Formula, System, Functional, Remark, Initial-state Zn 1s core-level shift (CLS) from the mean Zn binding energy in the defect-free film [eV], Initial-state ΔBE(Zn 1s) vs. the same atom without the defect [eV]
amorphous InGaZnO₄ with a low mass density of 5.24 g cm⁻³, "Zn atom (neighbours O at 1.97, 2.00 and 2.04 Å; H at 1.63 Å; nearest metal Zn at 2.67 Å; 1.63 Å from the defect) at an O vacancy holding two H (charge +2; as one H on metal and a hydroxyl; the missing O was bonded to 2 In and 2 Zn; nearest metals Zn at 1.9 Å, Zn at 2.0 Å, In at 2.3 Å, In at 2.7 Å and Ga at 3.5 Å)", r²SCAN, "not checked against measurements; a learned potential made the glass; without the cell's charged background, about 0.2 eV higher per unit of positive charge; with the core hole its sign may differ", 0.99, 1.34